Simulation summary

formula  system  functional  Bi–Sb distance for the bond formed in the reaction, in the product [angstrom]
α-cristobalite SiO2(101) with 4.9 single Si-OH groups per nm²  reaction O-BiCl2* + Sb(SiMe3)3 → O-BiCl(Sb(SiMe3)2)* + SiMe3Cl (ligand swap with a co-reactant; following O-H* + BiCl3 → O-BiCl2* + HCl; the grafted Bi is bonded to one O of the surface), surface supercell of 1.63 nm²  r2SCAN+rVV10  2.92